Simulation summary

hybrid DFT (HSE06) gives a defect pair of a substitutional magnesium impurity at the silicon site and a substitutional zirconium impurity at the silicon site in α-quartz SiO2 (P3221, #154) a binding energy (positive if they attract) (Fermi level at mid-gap) of -0.01 eV and a binding energy (positive if they attract) (Fermi level at the conduction band's bottom) of -0.29 eV.

r²SCAN with HSE06 band edges gives a substitutional carbon impurity at the oxygen site in BaGe4O9 (P321, #150) (site 6g at 0.25 0.51 0.33, in the growth that favours it most) (remark: further charges may be stable; The perfect crystal gains by a distortion that a defect or a carrier set off in another calculation, so it is probably unstable at 0 K, and these numbers are for the undistorted form) a formation energy with Fermi level at valence band top (charge -2) of 12.57 eV.

DFT (r2SCAN) predicts that a (10-11)-oriented surface of CaRu2O6 (P-31m, #162) (O termination above O and Ru, from the bulk band edges) has an ionization potential of 6.2 eV.

r²SCAN with HSE06 band edges predicts that interstitial S in Mg3SeS2 (Immm) has a unpaired electrons (charge +1) of 1 and a unpaired electrons (charge 0) of 0.00.

r²SCAN with HSE06 band edges gives an oxygen vacancy in BaAg2O2 (I41/amd, #141) an emission width at 300 K (electron capture at charge +1) of 0.34 eV.

DFT (r2SCAN) predicts that a neutral rhodium vacancy in antifluorite Rh2As (Rh-rich) has a formation energy of 1.2 eV.

DFT (r2SCAN) predicts that chalcopyrite InGaP2 has a nearest neighbours (Ga–P) of 2.37 Å and a nearest neighbours (In–P) of 2.55 Å.

r²SCAN with HSE06 band edges predicts that a hydrogen interstitial defect in half-Heusler DyPdBi (in the growth that favours it most) has a formation energy with Fermi level in mid gap of 1.42 eV.